{"formula": "Ru4Ni3(100) slab", "sg": "C2/m", "case": "thickness t = 8.5 Å", "xc": "DFT (LDA)", "work function Φ [eV]": 4.67}
{"formula": "W2ReS6", "sg": "Cm", "case": "2D sheet, 1-layer", "xc": "DFT (LDA)", "work function Φ [eV]": 4.11}
{"formula": "Pd4NiIn5", "sg": "P4/mmm", "case": "(110) surface, 6.8 Å film", "xc": "DFT (LDA)", "work function Φ [eV]": 4.59}
{"formula": "Ca2ZnN2", "sg": "I4/mmm", "case": "(100) surface, 7.1 Å film", "xc": "DFT-r2SCAN", "work function Φ [eV]": 2.54}
{"formula": "HfCoSi(010) slab", "sg": "Pnma", "case": "thickness t = 9.5 Å", "xc": "DFT-r2SCAN", "work function Φ [eV]": 4.45}
{"formula": "Sr2RhCuO6", "case": "(100) thin film, t ≈ 10 Å, outermost O atoms replaced with N", "xc": "DFT-r2SCAN", "work function Φ [eV]": 4.94}
{"formula": "Ta2BSe2", "sg": "R-3m", "case": "2D sheet, 1-layer", "xc": "HSE06+D3(BJ)", "remark": "doubtful", "work function Φ [eV]": 5.31}
{"formula": "marcasite-type NiSe2(001) slab", "sg": "Pnnm", "case": "thickness t = 5.4 Å", "xc": "DFT (LDA)", "work function Φ [eV]": 4.91}
{"formula": "LuCo2Ge2(100) slab", "sg": "I4/mmm", "case": "thickness t = 5.8 Å", "xc": "DFT-HSE06", "work function Φ [eV]": 4.13}
{"formula": "Ca4ZrPd5(101) slab", "sg": "P4/mmm", "case": "thickness t = 10.1 Å", "xc": "DFT-PBEsol", "work function Φ [eV]": 3.51}
{"formula": "CaIrB(100) slab", "sg": "C2/m", "case": "thickness t = 10.5 Å", "xc": "DFT-r2SCAN", "work function Φ [eV]": 4.08}
{"formula": "Mg2Sc2Cu(110) slab", "sg": "I4/mmm", "case": "thickness t = 9.2 Å", "xc": "DFT-r2SCAN", "work function Φ [eV]": 3.57}